crystal; system; functional; mean Si–O distance (defect Si to 2 O neighbours) [Å]; minimum F-Hf bond distance at the defect site [Å]; net μ_spin [μB]
monoclinic hafnium oxide; F_O-Si_Hf, C1-symmetric defect at the 3-fold O site, q = +1; r2SCAN; 1.725; 2.122; 0